SevenNet-l3i5 (machine-learned potential) predicts that intermetallic V6PdPt (#200) has a B_0 of 196 GPa.

DFT (r2SCAN) gives In3AlN2As2 (#156) (remark: doubtful: the cell is unstable against strain in DFT) a B_0 of 83 GPa.

DFT (PBEsol) predicts that YbAu3B2 (ytterbium gold boride) (#191) has a B_0 of 153 GPa.

SevenNet-0 (machine-learned potential) predicts that Ba2RuCoO6 (barium ruthenium cobalt oxide) (#225) has a B_0 of 103 GPa.

DFT (PBEsol) gives intermetallic Ti2Ni4ZnAl (#164) a B_0 of 170 GPa.

N12 predicts that LiCa2CuO4 (P4/mmm) has a B_0 of 112 GPa.

DFT (r2SCAN) predicts that Sn2LaTaO6 (tin lanthanum tantalum oxide) (#148) has a B_0 of 72 GPa.

SevenNet-0 (machine-learned potential) predicts that Mg2ZrMnN4 (magnesium zirconium manganese nitride) (#10) has a B_0 of 181 GPa.

DFT (r2SCAN) gives TlVF6 (R-3) a B_0 of 13 GPa.

MACE-MPA-0 (machine-learned potential) gives intermetallic SrCoZnGa2 (#123) a B_0 of 68 GPa.

SevenNet-l3i5 (machine-learned potential) gives intermetallic Ta8Nb3 (#12) a B_0 of 192 GPa.

PET-OMat-S (machine-learned potential) gives PdTi2Te4 (C2/m) a B_0 of 57 GPa.

hybrid DFT (HSE06) predicts that Cr2TaNbC4 (chromium tantalum niobium carbide) (#10) has a B_0 of 270 GPa.

PET-OMAD-S (machine-learned potential) predicts that intermetallic W2IrRh3Al2 (#63) has a B_0 of 247 GPa.

PET-OMat-S (machine-learned potential) predicts that BaSi7P10 (#1) has a B_0 of 51 GPa.

SevenNet-0 (machine-learned potential) gives TaMoNiAl (F-43m) a B_0 of 199 GPa.

r2SCAN+D3(BJ) predicts that AsSeBr (#186) has a B_0 of 29 GPa.

PET-MAD-S 1.6 (machine-learned potential) predicts that Cs2SH2Br4 (#139) has a B_0 of 9 GPa.

PET-MAD-S 1.6 (machine-learned potential) gives Lu3Sc3P2As3Sb (Cm) a B_0 of 85 GPa.

EAM (force field) predicts that intermetallic Co2AgCu (#119) has a B_0 of 137 GPa.

DFT (r2SCAN) gives YFe2C2 (yttrium iron carbide) (#139) (on the lattice of LaFe2C2) a B_0 of 103 GPa.

SevenNet-0 (machine-learned potential) predicts that Mn3Se4 (manganese selenide) (#227) (on the lattice of Ni3Se4) has a B_0 of 73 GPa.

MACE-MPA-0 (machine-learned potential) gives TaCoNiAl5 (Pmm2) a B_0 of 147 GPa.

rev-vdW-DF2 predicts that Au2N2C2SO (#6) has a B_0 of 14 GPa.

GFN1-xTB (tight binding) predicts that Ga4AlBP6 (#156) has a B_0 of 78 GPa.

DFT (r2SCAN) predicts that intermetallic Li2MgCdBi2 (#115) has a B_0 of 36 GPa.

DFT (PBEsol) gives intermetallic Ba2IrAl (#160) a B_0 of 20 GPa.

PET-OMat-S (machine-learned potential) gives intermetallic HfPd6Ag (#65) (Cmmm order) a B_0 of 154 GPa.

DFT (PBEsol) predicts that Fe6AlSi (iron aluminum silicide) (#123) has a B_0 of 198 GPa.

MACE-MPA-0 (machine-learned potential) gives Ta5Mn4Co (P4/mmm) a B_0 of 237 GPa.

PET-MAD-S 1.6 (machine-learned potential) gives InB4N5 (#44) a B_0 of 307 GPa.

PET-OMat-S (machine-learned potential) predicts that intermetallic Ni5PdIn9 (#157) has a B_0 of 91 GPa.